Calculated properties

Crystal  Space group  Functional  Density of states N(E) averaged over approximately E_F ± 0.4 eV [states/eV per atom]
HfTe3  P21/m  BEEF-vdW  0.334